DFT results

Task: estimate the DFT (r2SCAN) result for a substitutional La impurity at the Sr site (La(Sr)) in Sb2Sr in P2_1/m, monoclinic (1 in 8).
Answer: density of states within about 0.4 eV of the Fermi level 0.298 states/eV per atom

Task: estimate the hybrid DFT (HSE06) result for a substitutional P impurity at the N site (P(N)) in Hf6NO in P-31c, trigonal (1 in 4).
Answer: density of states within about 0.4 eV of the Fermi level 0.382 states/eV per atom